compound  symmetry  case  functional  remark  surface formation energy [J/m2]
PtFeTi2(110)  #123  6.0 Å thick film  mBEEF  doubtful: it includes the strain energy of another functional's geometry  2.22